Relaxed structures from a DFT study of the Cd vacancy at the Te core of the 30° Shockley partial in CdTe (F-43m)

They can include metastable forms and reference structures, such as a clean host or a free molecule. Learned potentials proposed many of the starting structures, and made any amorphous part.

The defect in the dipole's cell (Cd287Te288, charge +1, net moment 1 μB), relaxed in r2SCAN:
575
Lattice="24.8616 -22.7179 1.0841 23.4425 22.7179 -1.3517 0 0 18.5481" pbc="T T T"
Cd 33.168 11.849 -0.665
Te 30.508 10.875 -0.551
Cd 17.091 11.773 -0.556
Te 17.13 14.634 -0.552
Te 27.873 7.081 -0.458
Cd 22.456 7.979 -0.454
Cd 30.53 8.05 -0.532
Te 22.466 10.827 -0.491
Cd 25.141 11.791 -0.49
Te 25.173 14.632 -0.462
Cd 19.823 15.563 -0.471
Cd 27.848 15.607 -0.504
Cd 27.943 4.252 -0.364
Te 19.895 18.415 -0.386
Te 27.912 18.44 -0.415
Cd 22.592 19.379 -0.364
Cd 25.523 0.465 -0.163
Te 30.854 -0.509 -0.141
Cd 33.47 0.511 -0.142
Cd 23.019 -3.326 0.054
Cd 31.093 -3.348 0.1
Te 36.622 -4.197 0.199
Cd 17.288 0.386 0.179
Cd 36.6 -7.082 0.316
Cd 15.005 -3.325 0.55
Cd 12.404 -7.116 0.607
Cd 39.337 -3.38 0.606
Te 9.728 -8.055 0.743
Te 12.367 -4.324 0.714
Cd 7.143 -3.27 0.861
Te 39.601 -0.502 0.915
Te 47.627 -0.495 0.874
Cd 44.974 0.466 0.926
Te 7.288 -0.447 1.006
Cd 4.647 0.5 1.073
Te 14.759 -0.555 1.28
Te 4.888 3.332 1.321
Cd 7.619 4.222 1.349
Cd 39.955 4.368 1.324
Te 7.662 7.089 1.439
Te 39.928 7.171 1.407
Te 13.025 3.082 1.544
Cd 10.358 8.02 1.528
Cd 37.232 0.752 1.564
Te 37.25 3.508 1.636
Cd 34.525 8.105 1.628
Te 34.517 10.914 1.645
Cd 13.066 11.806 1.631
Cd 15.576 4.187 1.724
Te 15.748 7.047 1.717
Te 31.885 7.103 1.785
Cd 18.428 7.976 1.811
Te 18.443 10.833 1.766
Te 26.497 10.862 1.828
Cd 21.123 11.776 1.824
Cd 29.166 11.827 1.772
Te 21.163 14.626 1.846
Te 29.179 14.656 1.808
Te 21.253 3.299 1.919
Cd 31.922 4.283 1.867
Te 23.847 7.081 1.87
Cd 26.518 8.029 1.858
Cd 23.846 15.585 1.86
Te 23.918 18.428 1.947
Cd 26.604 19.408 1.911
Te 29.293 3.287 1.963
Cd 23.919 4.247 1.959
Te 19.032 -0.553 2.228
Te 26.849 -0.491 2.187
Te 34.86 -0.499 2.189
Cd 21.637 0.499 2.165
Cd 29.502 0.462 2.168
Cd 24.416 -18.448 2.445
Te 24.376 -4.261 2.383
Te 32.488 -4.258 2.436
Cd 27.047 -3.325 2.37
Te 21.728 -19.42 2.516
Te 24.477 -15.61 2.531
Cd 27.167 -14.663 2.502
Te 27.177 -11.817 2.525
Cd 29.866 -10.887 2.539
Te 21.78 -8.038 2.549
Te 29.848 -8.035 2.493
Cd 24.454 -7.098 2.487
Cd 32.534 -7.121 2.545
Cd 19.08 -3.374 2.472
Cd 35.181 -3.368 2.481
Cd 19.175 -14.625 2.623
Te 35.238 -11.833 2.61
Cd 21.822 -10.87 2.572
Te 16.495 -4.483 2.647
Te 19.14 -11.805 2.667
Te 37.946 -8.037 2.65
Cd 16.453 -7.293 2.692
Cd 13.761 -10.91 2.846
Cd 40.646 -7.148 2.848
Te 13.753 -8.1 2.894
Te 40.706 -4.281 2.925
Te 11.216 -0.382 2.861
Cd 43.423 -3.364 3.018
Cd 11.078 -3.162 3.018
Cd 8.405 -7.081 3.065
Te 8.443 -4.263 3.162
Te 43.61 -0.514 3.231
Cd 40.995 0.512 3.242
Te 3.346 -0.47 3.418
Cd 8.634 0.464 3.375
Cd 0.684 0.475 3.467
Te 41.19 3.316 3.628
Te 8.958 3.316 3.676
Cd 11.713 4.253 3.697
Cd 38.586 8.096 3.743
Te 11.689 7.098 3.872
Te 35.897 7.2 3.938
Cd 35.852 4.404 3.97
Cd 14.388 7.98 4.022
Te 14.408 10.851 3.964
Cd 33.172 11.857 3.973
Te 15.1 -0.676 4.075
Te 17.188 3.269 4.054
Te 19.808 7.066 4.141
Cd 30.531 8.053 4.107
Te 22.476 10.849 4.147
Te 30.512 10.88 4.086
Cd 17.094 11.773 4.08
Cd 25.152 11.802 4.149
Te 17.13 14.633 4.084
Cd 27.853 15.61 4.133
Te 33.277 3.317 4.193
Cd 19.852 4.223 4.218
Te 27.874 7.084 4.178
Cd 22.484 8.006 4.187
Te 25.177 14.642 4.176
Cd 19.824 15.561 4.165
Te 19.894 18.413 4.25
Te 27.912 18.445 4.225
Te 25.285 3.295 4.292
Cd 27.94 4.254 4.273
Cd 22.591 19.376 4.27
Te 22.87 -0.484 4.538
Te 30.86 -0.505 4.504
Cd 17.692 0.508 4.456
Cd 25.524 0.471 4.512
Cd 33.475 0.512 4.499
Cd 28.43 -18.449 4.732
Te 28.414 -4.261 4.702
Cd 23.051 -3.315 4.711
Cd 31.093 -3.344 4.741
Te 25.732 -19.405 4.758
Cd 20.437 -18.439 4.842
Te 28.499 -15.603 4.819
Cd 31.202 -14.681 4.842
Cd 25.833 -10.877 4.843
Te 25.803 -8.035 4.811
Cd 28.483 -7.107 4.805
Te 20.399 -4.286 4.81
Te 36.62 -4.2 4.837
Te 20.471 -15.61 4.936
Cd 23.155 -14.654 4.855
Te 23.151 -11.818 4.891
Te 31.214 -11.824 4.86
Cd 33.908 -10.905 4.935
Te 33.911 -8.034 4.874
Cd 20.447 -7.117 4.885
Cd 15.101 -3.483 4.873
Cd 17.811 -10.912 5.02
Te 17.791 -8.093 5.043
Cd 36.596 -7.087 4.954
Te 15.12 -11.809 5.159
Cd 12.416 -7.119 5.206
Te 12.421 -4.303 5.245
Cd 39.334 -3.381 5.244
Cd 12.5 0.469 5.166
Te 9.737 -8.043 5.37
Cd 7.149 -3.301 5.489
Te 47.616 -0.497 5.5
Te 39.602 -0.503 5.557
Cd 44.966 0.47 5.558
Te 7.353 -0.471 5.722
Cd 4.691 0.492 5.756
Te 13.058 3.176 6.039
Te 4.907 3.327 5.964
Cd 7.629 4.246 5.978
Cd 39.954 4.366 5.965
Te 39.929 7.169 6.049
Te 7.665 7.098 6.09
Cd 37.234 0.751 6.209
Cd 10.377 7.976 6.222
Te 37.25 3.507 6.277
Te 15.737 6.977 6.344
Cd 34.531 8.121 6.264
Te 34.529 10.933 6.282
Cd 13.063 11.804 6.27
Cd 15.76 4.089 6.354
Te 31.891 7.112 6.422
Cd 18.405 7.957 6.447
Te 18.434 10.817 6.404
Cd 29.168 11.827 6.41
Te 29.184 14.658 6.444
Cd 31.923 4.291 6.504
Te 23.848 7.071 6.509
Cd 26.517 8.025 6.497
Te 26.499 10.861 6.465
Cd 21.115 11.767 6.464
Te 21.156 14.618 6.484
Cd 23.839 15.578 6.499
Te 21.239 3.294 6.56
Te 29.294 3.293 6.6
Cd 23.913 4.233 6.599
Te 23.909 18.421 6.584
Cd 26.593 19.396 6.551
Te 26.862 -0.492 6.843
Te 34.86 -0.5 6.832
Cd 21.462 0.473 6.817
Cd 29.512 0.469 6.814
Te 18.795 -0.491 6.867
Te 24.386 -4.26 7.043
Cd 27.057 -3.326 7.019
Cd 24.412 -18.446 7.079
Cd 27.16 -14.658 7.134
Te 29.845 -8.032 7.131
Cd 24.461 -7.097 7.134
Te 32.487 -4.256 7.075
Cd 35.181 -3.369 7.12
Cd 19.002 -3.327 7.084
Te 21.724 -19.417 7.155
Te 24.473 -15.608 7.169
Te 27.173 -11.813 7.163
Cd 21.829 -10.869 7.221
Cd 29.861 -10.884 7.169
Te 21.788 -8.038 7.21
Cd 32.532 -7.117 7.178
Cd 19.18 -14.64 7.273
Te 35.246 -11.868 7.263
Te 19.154 -11.821 7.334
Te 37.946 -8.041 7.287
Cd 16.411 -7.095 7.326
Te 16.35 -4.271 7.285
Cd 13.766 -10.856 7.48
Te 13.742 -8.037 7.533
Cd 40.647 -7.15 7.484
Te 40.707 -4.283 7.561
Cd 11.147 -3.339 7.601
Te 11.472 -0.539 7.621
Cd 8.414 -7.091 7.702
Cd 43.425 -3.364 7.654
Te 8.463 -4.265 7.794
Te 43.616 -0.515 7.869
Cd 41.001 0.511 7.881
Te 3.305 -0.48 8.04
Cd 8.804 0.468 8.025
Cd 0.65 0.479 8.094
Te 8.992 3.294 8.308
Te 41.193 3.317 8.267
Cd 11.77 4.016 8.433
Cd 38.584 8.114 8.375
Te 11.729 6.932 8.511
Cd 35.849 4.413 8.607
Te 35.897 7.209 8.574
Cd 14.386 7.951 8.647
Te 14.404 10.823 8.593
Cd 33.169 11.848 8.61
Cd 30.529 8.049 8.744
Te 30.508 10.875 8.724
Cd 17.087 11.765 8.714
Te 17.127 14.626 8.721
Te 17.156 3.269 8.757
Te 33.275 3.32 8.831
Te 19.798 7.053 8.775
Te 27.872 7.08 8.817
Cd 22.476 7.997 8.82
Te 22.474 10.842 8.783
Cd 25.15 11.799 8.785
Te 25.178 14.639 8.812
Cd 19.82 15.56 8.802
Cd 27.854 15.607 8.77
Te 25.278 3.292 8.932
Cd 19.842 4.205 8.864
Cd 27.935 4.249 8.911
Te 19.894 18.412 8.887
Te 27.917 18.443 8.857
Cd 22.592 19.375 8.911
Te 14.673 -0.573 8.959
Te 22.817 -0.482 9.145
Cd 17.34 0.454 9.14
Cd 25.48 0.465 9.135
Cd 33.472 0.515 9.141
Te 30.857 -0.504 9.152
Cd 23.008 -3.313 9.342
Te 25.729 -19.405 9.391
Cd 28.425 -18.447 9.36
Te 28.489 -15.603 9.45
Cd 28.485 -7.108 9.447
Te 28.414 -4.262 9.352
Te 20.341 -4.248 9.423
Cd 31.094 -3.344 9.383
Cd 20.439 -18.437 9.487
Cd 23.157 -14.652 9.497
Cd 31.18 -14.661 9.475
Te 23.154 -11.816 9.54
Te 31.212 -11.81 9.491
Cd 25.835 -10.875 9.486
Te 25.803 -8.033 9.46
Te 33.913 -8.025 9.505
Cd 20.423 -7.08 9.517
Te 36.623 -4.202 9.474
Te 20.474 -15.608 9.59
Cd 17.797 -10.857 9.643
Cd 33.906 -10.889 9.559
Te 17.756 -8.032 9.644
Cd 36.601 -7.088 9.592
Cd 14.974 -3.288 9.622
Te 15.117 -11.789 9.787
Cd 12.395 -7.112 9.871
Cd 39.336 -3.383 9.88
Te 9.723 -8.052 10.016
Te 12.35 -4.299 9.969
Cd 7.154 -3.301 10.133
Te 47.628 -0.499 10.147
Te 39.6 -0.504 10.19
Cd 44.974 0.461 10.201
Te 7.327 -0.463 10.269
Cd 4.666 0.498 10.343
Te 4.904 3.329 10.588
Cd 7.617 4.259 10.611
Cd 39.956 4.379 10.598
Te 7.665 7.108 10.7
Te 39.928 7.183 10.681
Cd 37.237 0.76 10.84
Cd 10.381 7.983 10.782
Te 13.123 3.21 10.863
Te 37.253 3.515 10.911
Cd 34.527 8.118 10.904
Te 34.524 10.93 10.921
Cd 13.07 11.791 10.904
Te 15.761 7.062 10.998
Te 18.445 10.845 11.042
Cd 29.164 11.821 11.049
Cd 15.776 4.21 11.06
Cd 31.916 4.286 11.142
Te 23.842 7.071 11.146
Te 31.887 7.108 11.061
Cd 18.444 7.991 11.088
Cd 26.513 8.021 11.134
Te 26.495 10.857 11.103
Cd 21.128 11.783 11.1
Te 21.165 14.631 11.12
Te 29.173 14.651 11.085
Cd 23.849 15.588 11.136
Te 21.232 3.297 11.205
Te 29.286 3.289 11.239
Cd 23.905 4.234 11.238
Te 23.925 18.431 11.22
Cd 26.612 19.411 11.19
Cd 13.611 0.396 11.347
Cd 21.424 0.467 11.431
Cd 29.476 0.463 11.449
Te 18.751 -0.469 11.474
Te 26.818 -0.49 11.476
Te 34.868 -0.498 11.466
Cd 24.418 -18.452 11.72
Te 32.494 -4.258 11.712
Te 24.351 -4.247 11.677
Cd 18.974 -3.291 11.729
Cd 27.029 -3.323 11.653
Te 21.732 -19.426 11.791
Te 24.48 -15.615 11.806
Cd 27.166 -14.663 11.775
Te 27.181 -11.82 11.799
Cd 29.867 -10.886 11.811
Te 21.763 -8.012 11.843
Te 29.853 -8.036 11.768
Cd 24.442 -7.085 11.77
Cd 32.538 -7.119 11.816
Cd 35.187 -3.367 11.756
Cd 19.171 -14.597 11.908
Te 35.248 -11.865 11.874
Cd 21.815 -10.845 11.855
Te 37.948 -8.051 11.923
Te 16.332 -4.269 11.909
Te 19.132 -11.774 11.967
Cd 16.404 -7.092 11.964
Cd 13.762 -10.864 12.117
Cd 40.647 -7.155 12.122
Te 13.742 -8.048 12.173
Te 40.706 -4.286 12.198
Cd 8.4 -7.096 12.347
Cd 43.423 -3.368 12.292
Cd 11.081 -3.281 12.334
Te 8.422 -4.273 12.449
Te 11.162 -0.47 12.531
Te 43.608 -0.518 12.503
Cd 40.995 0.513 12.513
Cd 8.547 0.557 12.632
Te 3.361 -0.467 12.686
Cd 0.694 0.471 12.734
Te 41.191 3.318 12.898
Te 8.948 3.359 12.945
Cd 38.589 8.118 13.013
Cd 11.703 4.228 13.107
Te 11.697 7.082 13.139
Cd 35.852 4.415 13.243
Te 35.901 7.211 13.211
Te 14.409 10.842 13.241
Cd 14.398 7.97 13.321
Cd 33.169 11.855 13.251
Te 17.199 3.298 13.411
Te 19.809 7.082 13.424
Cd 30.524 8.048 13.382
Te 22.478 10.853 13.422
Te 30.509 10.875 13.362
Cd 17.094 11.77 13.36
Cd 25.154 11.806 13.424
Te 17.131 14.631 13.36
Cd 19.824 15.561 13.441
Cd 27.856 15.616 13.414
Te 33.278 3.321 13.465
Cd 19.867 4.244 13.517
Te 27.867 7.075 13.454
Cd 22.489 8.011 13.463
Te 25.18 14.644 13.452
Te 19.896 18.412 13.524
Te 27.918 18.45 13.502
Cd 22.593 19.376 13.544
Te 25.264 3.288 13.572
Cd 27.924 4.242 13.55
Te 14.898 -0.473 13.797
Te 22.744 -0.469 13.8
Te 30.861 -0.507 13.769
Cd 25.421 0.456 13.773
Cd 33.475 0.516 13.769
Cd 17.523 0.5 13.865
Te 25.739 -19.409 14.028
Cd 28.436 -18.451 14.003
Te 28.414 -4.265 13.972
Cd 22.977 -3.298 13.982
Cd 31.092 -3.345 14.012
Cd 20.438 -18.44 14.113
Te 28.502 -15.606 14.087
Cd 23.158 -14.653 14.127
Cd 31.2 -14.677 14.115
Te 31.218 -11.822 14.129
Cd 25.838 -10.878 14.115
Te 25.806 -8.037 14.079
Te 33.916 -8.036 14.139
Cd 28.486 -7.109 14.078
Te 20.302 -4.223 14.072
Te 36.624 -4.202 14.11
Te 20.476 -15.61 14.203
Te 23.157 -11.818 14.157
Cd 33.913 -10.906 14.189
Cd 20.402 -7.058 14.156
Cd 36.6 -7.089 14.223
Cd 14.984 -3.262 14.22
Cd 17.785 -10.807 14.291
Te 17.725 -7.978 14.315
Te 15.12 -11.784 14.424
Cd 12.402 -7.114 14.51
Cd 39.338 -3.382 14.517
Te 12.384 -4.302 14.608
Te 9.727 -8.045 14.655
Cd 7.153 -3.275 14.793
Te 39.603 -0.503 14.828
Te 47.619 -0.497 14.766
Cd 44.968 0.468 14.827
Te 7.36 -0.449 14.999
Cd 12.423 0.379 15.001
Cd 4.701 0.491 15.036
Te 4.902 3.33 15.237
Cd 39.955 4.368 15.233
Cd 7.62 4.251 15.296
Te 39.929 7.171 15.314
Te 12.975 3.219 15.431
Te 7.662 7.106 15.358
Cd 37.234 0.752 15.476
Te 37.251 3.508 15.546
Cd 10.366 8.007 15.472
Cd 34.531 8.123 15.538
Cd 13.065 11.813 15.543
Te 15.727 6.97 15.646
Te 34.532 10.935 15.557
Cd 15.689 4.072 15.687
Te 31.891 7.111 15.695
Cd 18.395 7.949 15.736
Te 18.432 10.812 15.683
Te 26.497 10.857 15.74
Cd 21.112 11.764 15.74
Cd 29.165 11.827 15.685
Te 29.184 14.657 15.722
Cd 31.922 4.29 15.776
Te 23.842 7.065 15.786
Cd 26.511 8.021 15.772
Te 21.155 14.615 15.759
Cd 23.837 15.577 15.774
Cd 26.592 19.397 15.829
Te 21.225 3.289 15.856
Te 29.293 3.29 15.871
Cd 23.899 4.226 15.886
Te 23.907 18.42 15.858
Te 26.848 -0.496 16.071
Te 34.861 -0.5 16.099
Cd 21.372 0.459 16.133
Cd 29.499 0.464 16.069
Cd 24.416 -18.449 16.349
Te 24.368 -4.26 16.283
Te 32.49 -4.258 16.343
Cd 27.04 -3.329 16.279
Te 18.688 -0.445 16.295
Te 21.728 -19.42 16.423
Te 24.479 -15.611 16.437
Cd 27.168 -14.661 16.406
Te 27.179 -11.817 16.433
Cd 29.868 -10.889 16.444
Te 21.779 -8.033 16.447
Te 29.85 -8.037 16.401
Cd 24.453 -7.097 16.393
Cd 32.536 -7.12 16.445
Cd 35.183 -3.369 16.39
Cd 18.946 -3.272 16.391
Cd 19.178 -14.63 16.529
Te 35.243 -11.842 16.525
Cd 21.828 -10.863 16.479
Te 19.15 -11.81 16.565
Te 37.948 -8.033 16.56
Cd 16.368 -6.973 16.634
Te 16.262 -4.137 16.635
Cd 13.773 -10.857 16.757
Te 13.746 -8.041 16.818
Cd 40.65 -7.146 16.759
Te 40.71 -4.279 16.835
Cd 43.428 -3.361 16.928
Cd 11.125 -3.217 16.942
Cd 8.411 -7.074 16.988
Te 8.464 -4.256 17.087
Te 43.619 -0.512 17.141
Cd 41.002 0.512 17.152
Te 3.296 -0.48 17.309
Cd 8.86 0.431 17.319
Te 11.496 -0.505 17.438
Cd 0.646 0.481 17.364
Te 41.193 3.317 17.536
Te 8.976 3.295 17.588
Cd 38.585 8.096 17.646
Cd 11.732 4.146 17.841
Te 11.698 7.037 17.784
Te 35.895 7.201 17.846
Cd 35.849 4.406 17.878
Cd 14.376 7.979 17.937
Te 14.405 10.849 17.87
Te 17.099 3.184 18.069
Te 33.274 3.316 18.101
Cd 19.771 4.159 18.144
Te 19.782 7.017 18.054
Te 25.289 3.291 18.206
Te 22.873 -0.496 18.378
Cd 28.423 -18.444 18.638
Te 28.412 -4.265 18.608
Te 25.725 -19.403 18.665
Te 28.493 -15.6 18.725
Te 25.803 -8.036 18.716
Cd 28.485 -7.111 18.714
Te 20.362 -4.28 18.658
Cd 20.44 -18.439 18.752
Te 20.475 -15.609 18.843
Cd 23.16 -14.656 18.764
Cd 31.191 -14.669 18.761
Te 23.155 -11.819 18.796
Te 31.213 -11.814 18.769
Cd 25.838 -10.879 18.753
Cd 33.903 -10.881 18.832
Te 33.911 -8.018 18.779
Cd 20.435 -7.108 18.775
Cd 17.802 -10.89 18.886
Te 17.771 -8.069 18.861
Te 15.12 -11.809 19.057
